Simulation summary

Crystal & Space group & Theory & Remark & Energy of mixing from BaSb and BaAs in the C2/m structure [meV/atom] \\
\hline
ordered BaSb₀.₂₅As₀.₇₅ & P1 & rMS-RPBEl & doubtful: it includes the strain energy of another functional's geometry & 15.88 \\